Calculated properties

| Formula | Symmetry | Case | Theory | Remark | Result |
|---|---|---|---|---|---|
| Y-substituted GaAs (F-43m, 3.12% Y occupancy on the Ga site, 6.9×10²⁰ cm⁻³) | - | periodic charge-neutral doping, pristine r2SCAN lattice constants, SOC not included | r2SCAN | not checked against measurements | center of the conduction-band Y d level relative to the valence band edge 2.27 eV; lower edge of the resonant Y d level in the CB with respect to the VBM 2.03 eV; top of the Y-derived d level resonant in the conduction band, referenced to Ev 2.55 eV; electron filling of the yttrium d level resonant with the conduction band 0.0 %; weight on the Y site of the Y d level in the CB 33 % |
| cubic Y2O3 | Ia-3 | Al on Y's site next to interstitial O, charge +2, on the Y site with 6 O at 2.25 to 2.33 Å, atom: O with 2 O at 1.46 to 1.47 Å and 1 Al at 1.93 Å, part of the defect | r²SCAN ΔSCF | such values missed their lab check; less sure, as charge may have moved towards the hole | O 1s XPS chemical shift relative to the defect-free host 6.58 eV; core-hole screening component of the oxygen 1s XPS chemical shift vs. the defect-free crystal -0.18 eV |
| Al2O3/cation-terminated In0.5Ga0.5As(001) | - | O atom (bonded to 1 Al at 1.81 Å, 1 Ga at 1.97 Å and 1 In at 2.15 Å; 5.0 Å from the defect's centre; 0.2 Å into the amorphous Al2O3 from the interface) at an O vacancy (charge +2; at the interface) in a stack | r²SCAN ΔSCF on HSE06 geometries | atoms' shifts narrowly missed their lab check; one small model of the interface; the alloy is an ordered stand-in; not converged with the cell's size | ΔEB(O 1s) relative to the same atom in the defect-free system 1.32 eV |
| the reaction CNH2* → NH2* + C* on Pt(111) | - | - | harmonic transition-state theory on r²SCAN+rVV10//rev-vdW-DF2 | the same calculation in rev-vdW-DF2 missed its lab check on barriers | log10(kf/s⁻¹) at 200 °C -8.3; log10(kf/s⁻¹) at 300 °C -4.7; log10(kf/s⁻¹) at 400 °C -2.1; log10 of the backward rate constant in site⁻¹ s⁻¹ at 300 °C and unit coverages 1.4 |
| buckled-dimer Si0.5Ge0.5(100)p(2×2) surface without adsorbates | - | surface Si atom (bonded to 2 Si and Ge, and to N of the adsorbate; 0.6 Å below the adsorbate-free surface's top heavy atom) beside intact adsorbed Hf(NMe2)4, θ = 0.82 nm⁻² | r²SCAN+rVV10 | one random arrangement of the alloy; a bond of the surface opens | length of the shortest silicon–silicon bond 2.35 Å; longest Si-Si bond distance 2.36 Å; bonded Si–Ge distance 2.45 Å; substrate–adsorbate bond distance d(Si–N) 1.85 Å |
| unsupported 6-cation-layer HfO2 (101) slab cleaved from the tetragonal P42/nmc phase | - | 3.6 × 3.6 × 5.2 Å cell setting, bare surfaces, 1 Hf replaced by Ba in the topmost cation layer and 1 O removed from the slab per 45 Å² cell | r²SCAN+rVV10 | not checked against measurements; the doped film is only metastable | mean doping-induced bond-vector change in cation layer 1 from the dopant-side face 0.61 Å; mean doping-induced bond-vector change in cation layer 2 from the dopant-side face 0.25 Å; mean doping-induced bond-vector change in cation layer 3 from the dopant-side face 0.07 Å; mean doping-induced bond-vector change in cation layer 4 from the dopant-side face 0.02 Å; mean doping-induced bond-vector change in cation layer 5 from the dopant-side face 0.01 Å; mean doping-induced bond-vector change in cation layer 6 from the dopant-side face 0.01 Å |
| non-crystalline Al2O3 layer over a non-crystalline InGa3Zn2O8 underlayer | - | Al atom (bonded to 4 O at 1.73 to 1.80 Å; 3.4 Å from the defect's centre; 2.3 Å into the amorphous Al2O3 from the interface) at an O vacancy (charge +2; 1.2 Å into the amorphous Al2O3 from the interface) in a stack | HSE06 ΔSCF | atoms' shifts narrowly missed their lab check; one small model of the interface; includes a wider rearrangement of the stack; atoms move off their sites; the frozen core made Al's shifts 12% off in test molecules | EB − ⟨EB⟩ for Al 2p (average taken inside the amorphous Al2O3 without the defect) 0.19 eV |
| alpha-Al2O3 | R-3c, #167 | Ge–C defect pair (Ge_{Al}–C_{Al}), lowest-energy configuration for each charge state | DD-r²SCAN | the supercell may bias an open shell's anisotropy; not checked against measurements | minimum eigenvalue of the elastic dipole tensor P(q = +1), electron chemical potential at the VBM (positive for a defect that expands the host) -8.1 eV; middle principal elastic dipole moment at charge +1, Fermi level at VBM (sign convention: positive expands the crystal) -8.1 eV; largest elastic dipole eigenvalue at charge +1, Fermi energy at the valence-band maximum (positive if the lattice expands) 14.3 eV |